Na3TaI2F6 (P-1); r2SCAN+rVV10; mass density: 4.03 g/cc; energy relative to competing phases: 20 meV atom⁻¹; atomisation energy per atom: 4.46 eV per atom
thiogallate-type cadmium thioaluminate; r²SCAN; mass density: 3.07 g/cc; energy relative to competing phases: -42 meV atom⁻¹; atomisation energy per atom: 4.03 eV per atom [observed: density = 3.06 g/cm³ (thiogallate)]